{"formula": "hydroxylated monoclinic ZrO2(-111), with 4.5 bridging OH per nm², carrying the product of O-H* + RuCpEt(CO)2 → O-RuEt(CO)2* + CpH", "case": "reaction RuEt(CO)2* + H2 → RuH(CO)2* + C2H6, A = 1.33 nm², P = 10 Pa", "xc": "transition-state theory on optB88-vdW//r2SCAN+rVV10", "remark": "not checked against measurements; a higher saddle may lie on the way; the reference surface relaxed to a lower form", "Ea(from adsorbed state, 250 °C) in the Arrhenius rate law [eV]": 0.75, "log10 of the surface reaction rate constant relative to the adsorbed state, k in s⁻¹, T = 250 °C": 2.5, "log10(k_−1/s⁻¹) for the reverse step at 250 °C": -0.9, "base-10 logarithm of the reactive sticking coefficient, 250 °C": -10.0}
{"formula": "bare Cu(111) surface", "case": "reaction [C4H9S]* + AlEt3 → Et* + [C4H9S]AlEt2 (AlEt3 = triethylaluminium) at a full inhibitor layer of butanethiol (bound by BuSH → C4H9S* + ½ H2; 6.1 per nm²), A = 1.48 nm², P = 10 Pa", "xc": "transition-state theory on optB88-vdW//r2SCAN+rVV10", "remark": "not checked against measurements; a higher saddle may lie on the way; a surface atom is drawn up, over an unknown barrier; an inhibitor lifts off the surface, over an unknown barrier; an unconfirmed saddle; with estimated vibrations", "Ea(from adsorbed state, 250 °C) in the Arrhenius rate law [eV]": 1.62, "log10 of the surface reaction rate constant relative to the adsorbed state, k in s⁻¹, T = 250 °C": -3.1, "log10(k_−1/s⁻¹) for the reverse step at 250 °C": 9.5, "base-10 logarithm of the reactive sticking coefficient, 250 °C": -16.1}
{"formula": "bare Mo(110) surface", "case": "reaction Mo(CO)6 → Mo(CO)6* (between the inhibitors) at a full inhibitor layer of iodoethane (bound by EtI → C2H5* + I*; 2.6 per nm²), A = 1.54 nm², P = 10 Pa", "xc": "transition-state theory on r2SCAN+rVV10", "remark": "not checked against measurements; from a constrained structure, not a true saddle; the inhibitors move aside, over an unknown barrier; the top is only an upper limit; the top may be a constrained point on the way into the layer; with estimated vibrations", "Ea(from adsorbed state, 250 °C) in the Arrhenius rate law [eV]": 0.27, "log10(A / s⁻¹) for the reaction from the adsorbed state at 250 °C": 13.5, "log10 of the surface reaction rate constant relative to the adsorbed state, k in s⁻¹, T = 250 °C": 10.8, "log10(k_−1/s⁻¹) for the reverse step at 250 °C": -9.7, "base-10 logarithm of the reactive sticking coefficient, 250 °C": -3.3}
{"formula": "OH-terminated amorphous SiO₂ (4.1 OH nm⁻²)", "case": "reaction O-H* + Ru(acac)2(CO)2 → O-Ru(acac)(CO)2* + Hacac (Ru(acac)2(CO)2 = bis(acetylacetonato)dicarbonylruthenium) at a full inhibitor layer of bis(dimethylamino)dimethylsilane (bound by SiMe2(NMe2)2 + H* → SiC4H12N* + C2H7N; 2.1 per nm²), A = 1.45 nm², P = 10 Pa", "xc": "transition-state theory on ωB97M-V//r2SCAN+rVV10", "remark": "not checked against measurements; from a constrained structure, not a true saddle; one patch of a glass that a learned potential made; the slab has a lower form; the top may be a constrained point on the way into the layer; with estimated vibrations", "Ea(from adsorbed state, 250 °C) in the Arrhenius rate law [eV]": 1.57, "log10 of the surface reaction rate constant relative to the adsorbed state, k in s⁻¹, T = 250 °C": -4.4, "log10(k_−1/s⁻¹) for the reverse step at 250 °C": 7.0, "base-10 logarithm of the reactive sticking coefficient, 250 °C": -16.1}
{"formula": "OH-terminated amorphous HfO₂ (6.7 OH nm⁻²)", "case": "reaction C2H3O2* + H2O → AcOH + OH* at a full inhibitor layer of acetic acid (bound by AcOH + OH* → C2H3O2* + H2O; 6.7 per nm²), A = 1.19 nm², P = 10 Pa", "xc": "transition-state theory on HSE06-D3(BJ)//r2SCAN+rVV10", "remark": "r2SCAN+rVV10 missed its lab check on layers' densities and losses; a lower path may exist; an unconfirmed saddle; one patch of a glass that a learned potential made; the top comes before the co-reactant splits; with estimated vibrations", "Ea(from adsorbed state, 250 °C) in the Arrhenius rate law [eV]": 1.24, "log10 of the surface reaction rate constant relative to the adsorbed state, k in s⁻¹, T = 250 °C": 2.7, "log10(k_−1/s⁻¹) for the reverse step at 250 °C": 10.2, "base-10 logarithm of the reactive sticking coefficient, 250 °C": -8.7}
{"formula": "hydroxylated hexagonal La₂O₃(0001) slab with a surface OH concentration of 10.0 nm⁻²", "case": "reaction O-H* + Hf(NMe2)4 → O-Hf(NMe2)3* + HNMe2 (Hf(NMe2)4 = tetrakis(dimethylamido)hafnium), A = 1.20 nm², P = 10 Pa", "xc": "transition-state theory on HSE06-D3(BJ)//r2SCAN+rVV10", "remark": "r2SCAN+rVV10 missed its lab check on sticking probabilities; a lower path may exist; includes a rearrangement of the surface; other bonds change too; the slab has a lower form; the surface has many forms, and lower ones may exist", "Ea(from adsorbed state, 250 °C) in the Arrhenius rate law [eV]": 0.22, "log10 of the surface reaction rate constant relative to the adsorbed state, k in s⁻¹, T = 250 °C": 10.8}
{"formula": "bare Ru(0001)", "case": "reaction MoO2(acac)2 → C10H13MoO6* + H* (by C-H scission; MoO2(acac)2 = bis(acetylacetonato)dioxomolybdenum), 1.57 nm² cell, gas at 10 Pa", "xc": "transition-state theory on r2SCAN+rVV10", "remark": "this method missed its lab check on sticking probabilities; a bond of the adsorbed molecule is much longer than in the gas; a structure isn't fully relaxed", "Ea(from adsorbed state, 250 °C) in the Arrhenius rate law [eV]": 0.07, "log10(A / s⁻¹) for the reaction from the adsorbed state at 250 °C": 13.7, "log10 of the surface reaction rate constant relative to the adsorbed state, k in s⁻¹, T = 250 °C": 12.9}
{"formula": "H/O/TiN(111) with a full O layer on the next-layer N sites and an H:O ratio of 1:3, H sitting on O", "case": "reaction Ru(cymene)(chd) → Ru(cymene)* + chd (with further changes of bonds; Ru(cymene)(chd) = (1,3-cyclohexadiene)(p-cymene)ruthenium), A = 0.93 nm², P = 10 Pa", "xc": "transition-state theory on r2SCAN+rVV10", "remark": "this method missed its lab check on sticking probabilities; crowded by its periodic images; other bonds change too; with estimated vibrations", "Ea(from adsorbed state, 250 °C) in the Arrhenius rate law [eV]": 1.96, "log10(A / s⁻¹) for the reaction from the adsorbed state at 250 °C": 14.0, "log10 of the surface reaction rate constant relative to the adsorbed state, k in s⁻¹, T = 250 °C": -4.9, "log10(k_−1/s⁻¹) for the reverse step at 250 °C": 7.3, "base-10 logarithm of the reactive sticking coefficient, 250 °C": -11.4}
{"formula": "amorphous Al2O3 with 7.2 OH per nm²", "case": "reaction O-H* + MoCl5 → O-MoCl4* + HCl at a full inhibitor layer of phenylphosphonic acid (bound by PhPO3H2 + OH* → PC6H6O3* + H2O; 3.6 per nm²), less one molecule per cell,, 1.11 nm² cell, gas at 10 Pa", "xc": "transition-state theory on optB88-vdW//r2SCAN+rVV10", "remark": "not checked against measurements; one patch of a glass that a learned potential made; the slab has a lower form; with estimated vibrations", "Ea(from adsorbed state, 400 °C) in the Arrhenius rate law [eV]": 1.25, "log10 of the surface reaction rate constant relative to the adsorbed state, k in s⁻¹, T = 400 °C": 3.8, "log10(k_−1/s⁻¹) for the reverse step at 400 °C": 12.4, "base-10 logarithm of the reactive sticking coefficient, 400 °C": -6.5}
{"formula": "bare Co(0001) surface", "case": "reaction CoCp(CO)2 → Co(C5H5)(CO)* + CO* (CoCp(CO)2 = dicarbonyl(cyclopentadienyl)cobalt) at a full inhibitor layer of aniline (bound by aniline → C6H6N* + ½ H2; 2.0 per nm²), less one molecule per cell,, A = 1.47 nm², P = 10 Pa", "xc": "transition-state theory on r2SCAN+rVV10", "remark": "not checked against measurements; from a constrained structure, not a true saddle; with estimated vibrations", "Ea(from adsorbed state, 250 °C) in the Arrhenius rate law [eV]": 0.09, "log10(A / s⁻¹) for the reaction from the adsorbed state at 250 °C": 13.1, "log10 of the surface reaction rate constant relative to the adsorbed state, k in s⁻¹, T = 250 °C": 12.2, "log10(k_−1/s⁻¹) for the reverse step at 250 °C": 5.8, "base-10 logarithm of the reactive sticking coefficient, 250 °C": 0.0}
{"formula": "β-Si3N4(0001) with 6.0 OH and 6.0 NH per nm²", "case": "reaction Mo(PhEt)2 → Mo(PhEt)* + PhEt (Mo(PhEt)2 = bis(ethylbenzene)molybdenum), 1.50 nm² cell, gas at 10 Pa", "xc": "transition-state theory on optB88-vdW//r2SCAN+rVV10", "remark": "r2SCAN+rVV10 missed its lab check on sticking probabilities; a higher saddle may lie on the way; a lower path may exist; an upper limit; the slab has a lower form; with estimated vibrations", "Ea(from adsorbed state, 250 °C) in the Arrhenius rate law [eV]": 2.19, "log10 of the surface reaction rate constant relative to the adsorbed state, k in s⁻¹, T = 250 °C": -8.3, "base-10 logarithm of the reactive sticking coefficient, 250 °C": -17.1}
{"formula": "OH-terminated a-WO₃ (4.1 OH/nm²) as a model for tungsten native oxide", "case": "reaction [C4H9O3P]H* + HfCl4 → [C4H9O3P]HfCl3* + HCl at a full inhibitor layer of butylphosphonic acid (bound by BuPO3H2 + OH* → PC4H10O3* + H2O; 1.4 per nm²), less one molecule per cell,, A = 1.46 nm², P = 10 Pa", "xc": "transition-state theory on rev-vdW-DF2//r2SCAN+rVV10", "remark": "not checked against measurements; one patch of a glass that a learned potential made; with estimated vibrations", "Ea(from adsorbed state, 250 °C) in the Arrhenius rate law [eV]": 0.26, "log10 of the surface reaction rate constant relative to the adsorbed state, k in s⁻¹, T = 250 °C": 10.7, "log10(k_−1/s⁻¹) for the reverse step at 250 °C": 12.0, "base-10 logarithm of the reactive sticking coefficient, 250 °C": 0.0}
{"formula": "bare W(110)", "case": "reaction C2F3O* + H2O → C2HF3O + OH* at a full inhibitor layer of CF3COOH (bound by CF3COOH → C2OF3* + O* + ½ H2; 3.4 per nm²), 1.48 nm² cell, gas at 10 Pa", "xc": "transition-state theory on optB88-vdW//r2SCAN+rVV10", "remark": "r2SCAN+rVV10 missed its lab check on layers' densities and losses", "Ea(from adsorbed state, 250 °C) in the Arrhenius rate law [eV]": 0.73, "log10 of the surface reaction rate constant relative to the adsorbed state, k in s⁻¹, T = 250 °C": 4.4, "log10(k_−1/s⁻¹) for the reverse step at 250 °C": 8.3, "−kB d ln k_des/d(1/T) of the gaseous product at 250 °C [eV]": 1.14, "lg(k_des/s⁻¹) for gaseous product desorption, T = 250 °C": 8.9, "base-10 logarithm of the reactive sticking coefficient, 250 °C": -4.9}
{"formula": "amorphous Ta₂O₅ with 4.7 OH per nm² plus the O-MoOCl₃* groups left by O-H* + MoOCl₄ → O-MoOCl₃* + HCl", "case": "reaction MoOCl3* + H2 → MoHOCl2* + HCl, A = 1.27 nm², P = 10 Pa", "xc": "transition-state theory on optB88-vdW//r2SCAN+rVV10", "remark": "not checked against measurements; a lower path may exist; one patch of a glass that a learned potential made; the precursor's own reaction is doubtful; the slab has a lower form", "Ea(from adsorbed state, 250 °C) in the Arrhenius rate law [eV]": 1.07, "log10 of the surface reaction rate constant relative to the adsorbed state, k in s⁻¹, T = 250 °C": 0.1, "log10(k_−1/s⁻¹) for the reverse step at 250 °C": 8.6, "base-10 logarithm of the reactive sticking coefficient, 250 °C": -12.8}
{"formula": "a-MoO₃ with 4.1 OH/nm² (Mo native oxide model)", "case": "reaction O-H* + MoCl5 → O-MoCl4* + HCl at a full inhibitor layer of (dimethylamino)trimethylsilane (bound by SiMe3(NMe2) + H* → SiC3H9* + C2H7N; 2.7 per nm²), A = 1.46 nm², P = 10 Pa", "xc": "transition-state theory on optB88-vdW//r2SCAN+rVV10", "remark": "not checked against measurements; a surface atom is drawn up, over an unknown barrier; from a constrained structure, not a true saddle; may be too low, as electrons probably enter the slab's coarsely sampled conduction band; one patch of a glass that a learned potential made; the true top may be higher; with estimated vibrations", "Ea(from adsorbed state, 400 °C) in the Arrhenius rate law [eV]": 0.40, "log10 of the surface reaction rate constant relative to the adsorbed state, k in s⁻¹, T = 400 °C": 10.2, "base-10 logarithm of the reactive sticking coefficient, 400 °C": -1.8}
{"formula": "clean distorted cubic-phase TaN(100)", "case": "reaction HfCp(NMe2)3 → Hf(C5H5)(NMe2)2* + NMe2* (HfCp(NMe2)3 = (cyclopentadienyl)tris(dimethylamido)hafnium), A = 1.54 nm², P = 10 Pa", "xc": "transition-state theory on rev-vdW-DF2//r2SCAN+rVV10", "remark": "this method missed its lab check on sticking probabilities; a structure isn't fully relaxed; includes a rearrangement of the surface; its electronic state is in doubt; the ideal slab's distortion is peculiar to this cell", "Ea(from adsorbed state, 250 °C) in the Arrhenius rate law [eV]": 0.54, "log10 of the surface reaction rate constant relative to the adsorbed state, k in s⁻¹, T = 250 °C": 8.1}